crystal, space group, case, theory, remark, result, lab value
TiSn(BO3)2, R-3, -, DFT (r2SCAN), -, enthalpy of formation -2.50 eV/atom, -
Ba(N3)Cl, P21/m, (001) surface, DFT (r2SCAN), -, ionisation energy 6.00 eV, -
Tl4SI2, "Pbam, #55", (1 1 1) surface, r2SCAN+rVV10, -, surface formation energy 0.24 J/m2, -
NaKSO4, "P3m1, #156", -, diffusion Monte Carlo on cohesion (with LDA's fixed nodes), -, DMC cohesive energy 4.26 eV/atom, -
UGdSe4, "Imm2, #44", -, DFT (r2SCAN), -, mass density 7.84 g/cm3; signed distance to the hull of all other phases (positive above) 15 meV/atom; cohesive energy (E_coh) 4.95 eV/atom; D(EF) 0.42 per eV per atom, -
SrP, "P-62m, #189", -, hybrid DFT (HSE06), -, theoretical Eg (direct) 1.84 eV; theoretical band gap including spin-orbit coupling 1.12 eV, -
Co2KSe3, "Cmcm, #63", -, r2SCANh, -, enthalpy of formation -0.62 eV/atom, -
Na2Ti2O5 (sodium dititanate), "C2/m, #12", -, hybrid DFT (HSE06), -, theoretical Eg (direct) 4.89 eV, -
Sc2SrO, "R-3m, #166", -, DFT (r2SCAN), -, B0 55 GPa, -
Pd5Ti3, "P4/mmm, #123", -, DFT (r2SCAN), -, B0 177 GPa, -
Ga2VTi3N2, "P3m1, #156", -, DFT (r2SCAN), -, mass density 5.97 g/cm3; signed distance to the hull of all other phases (positive above) 24 meV/atom; cohesive energy (E_coh) 5.46 eV/atom; D(EF) 0.38 per eV per atom, -
LaAu3In4, P4/mmm, -, DFT (r2SCAN), -, net spin moment 0.00 Bohr magnetons per atom, -
NaC3H10P2O7N·H2O, "P-1, #2", -, r2SCAN+rVV10, -, B0 32 GPa, -
Au4Ag5Li, "P-1, #2", -, DFT (r2SCAN), -, net spin moment 0.00 Bohr magnetons per atom, -
AlZnPS, "R3m, #160", -, "a learned potential, Reuss's bound at 300 K, on a structure that the potential relaxed and DFT didn't", -, MLFF Reuss bound on the bulk modulus at room temperature 83.7 GPa, -
Ti5Sb, "Cmmm, #65", (1 3 1) surface, DFT (r2SCAN), -, electron work function 4.11 eV, -
TeSe2, "C2, #5", -, the RPA on formation and cohesion (on r2SCAN's orbitals), -, formation energy in the random phase approximation -0.01 eV/atom; E_coh (RPA) 2.33 eV/atom, -
Ga4Fe3V9, "Pm, #6", -, DFT (r2SCAN), -, volume per atom 13.0 Å³/atom, -
Cr3Sr5F19, "P1, #1", (1 0 0) surface, DFT (r2SCAN), may be polar, surface formation energy 0.67 J/m2, -
ZnSnF6, R-3, -, the RPA on formation and cohesion (on r2SCAN's orbitals), -, E_coh (RPA) 3.72 eV/atom, -
TiVC2, R-3m, -, DFT (r2SCAN), -, mass density 5.39 g/cm3; cohesive energy (E_coh) 6.91 eV/atom; D(EF) 0.40 per eV per atom, -
Tl-1212 Cu2CaSr2TlO7, -, -, DFT (r2SCAN), -, volume per atom 13.0 Å³/atom, -
Ca2OI2, "Ibam, #72", -, r2SCAN+rVV10, -, shear elastic modulus 8 GPa; E-modulus 22 GPa, -
Sb4Te3Se3, "Cm, #8", -, hybrid DFT (HSE06), -, theoretical Eg (direct) 0.17 eV; theoretical band gap including spin-orbit coupling 0.17 eV, Sb2Se1.5Te1.5 (alloy): optical gap = 0.09 eV (optical properties)
Hf4BN2, Imma, -, DFT (r2SCAN), -, net spin moment 0.00 Bohr magnetons per atom, -
4H(a)-tantalum diselenide, -, -, hybrid DFT (HSE06), -, theoretical band gap Eg 0.00 eV, "TaSe2 (2H, P63/mmc): band gap = 0 eV (a metal, no gap)"
AgVAs2S6, P1, -, r2SCAN+rVV10, -, volume per atom 21.2 Å³/atom, -
AcNaS2, "I41/amd, #141", -, hybrid DFT (HSE06), -, theoretical Eg (direct) 3.67 eV, -
PdNiGe2, "P21/m, #11", -, DFT (r2SCAN), -, enthalpy of formation -0.33 eV/atom, -
LaPd2Al2, P4/nmm, (101) surface, DFT (r2SCAN), -, electron work function 3.11 eV, -
SeOF9As, "Pnma, #62", -, r2SCAN+rVV10, -, mass density 3.55 g/cm3; signed distance to the hull of all other phases (positive above) 140 meV/atom; cohesive energy (E_coh) 3.18 eV/atom, -
Al5Ag6, "Cm, #8", -, DFT (r2SCAN), -, net spin moment 0.00 Bohr magnetons per atom, -